ZrTiPdPtSi$_2$ (I2$_1$2$_1$2$_1$); r²SCAN+D3(BJ); volume: 17.6 Å³/atom
Sr2Pd (I4/mmm); r²SCAN-L; energy of formation: -0.39 eV/atom